Computed values

Task: estimate the DFT (r2SCAN) result for RaCa2MgSi2O8 (P-3).
Answer: distance to the next valence band 0.06 eV

Task: estimate the r²SCAN+rVV10 result for monoclinic C10H14O3S2 (P21).
Answer: distance to the next valence band 0.00 eV

Task: estimate the DFT (r2SCAN) result for orthorhombic ZnSr2BaO4 (Cmcm).
Answer: distance to the next valence band 0.00 eV

Task: estimate the DFT (r2SCAN) result for Mg2HfO4 (Fd-3m).
Answer: distance to the next valence band 0.00 eV

Task: estimate the r²SCAN+rVV10 result for rhombohedral TiHf3Se8 (R-3m).
Answer: distance to the next valence band 0.00 eV

Q: What does DFT (r2SCAN) give for LiBi2TaS6 (R3)?
A: The distance to the next valence band is 0.33 eV.

Task: estimate the DFT (r2SCAN) result for orthorhombic perovskite TiCdO3 (Pnma).
Answer: distance to the next valence band 0.01 eV

Q: What does DFT (r2SCAN) give for monoclinic GaAuAg2F6 (C2/m)?
A: The distance to the next valence band is 0.09 eV.

Q: What does DFT (r2SCAN) give for monoclinic IrCoTi2Sb2 (Pm)?
A: The distance to the next valence band is 0.00 eV.

Task: estimate the r²SCAN+rVV10 result for ThHTeBr (R3m).
Answer: distance to the next valence band 0.23 eV

Task: estimate the r²SCAN+rVV10 result for monoclinic C9H11NO5 (P21).
Answer: distance to the next valence band 0.29 eV

Task: estimate the r²SCAN+rVV10 result for triclinic C20H24N2 (P-1).
Answer: distance to the next valence band 0.00 eV

Task: estimate the DFT (r2SCAN) result for tetragonal Pd2ZrMgSb2 (I-42d).
Answer: distance to the next valence band 0.13 eV

Task: estimate the r²SCAN+rVV10 result for C20H19Br (Pc).
Answer: distance to the next valence band 0.00 eV

Q: What does r²SCAN+rVV10 give for BaAuScTe3 (P21/m)?
A: The distance to the next valence band is 0.27 eV.

Q: What does DFT (r2SCAN) give for monoclinic Ga2Ag2GeO6 (C2/m)?
A: The distance to the next valence band is 1.15 eV.